First-principles data

Task: estimate the r2SCAN result for a neutral F interstitial defect in Rb₂KAs (P6₃/mmc, No. 194) (32-site supercell).
Answer: largest displacement magnitude among host-lattice atoms 0.461 Å

Task: estimate the r2SCAN result for a neutral H interstitial defect in TiMn₂Pt (P4/mmm, No. 123) (32-site supercell).
Answer: largest displacement magnitude among host-lattice atoms 0.066 Å